First-principles data

Task: estimate the TASK on r2SCAN geometries result for In2O3 (Ia-3) with Mn on 3.12% of the In sites (9.5×10²⁰ cm⁻³) (periodic array of neutral dopants, site beside 6 O, at the undoped r2SCAN lattice, site symmetry 2, no spin-orbit coupling) (remark: not checked against measurements; another form is close in energy, and other methods may prefer it).
Answer: mean energy of the lowest minority-spin Mn d level in the conduction band (above the valence band edge) 5.21 eV, bottom of the lowest minority-spin Mn d level in the conduction band (above the valence band edge) 4.89 eV, top of the lowest minority-spin Mn d level in the conduction band (above the valence band edge) 5.37 eV, filling of the lowest minority-spin Mn d level in the conduction band 0.0 % and share on Mn of the lowest minority-spin Mn d level in the conduction band 83 %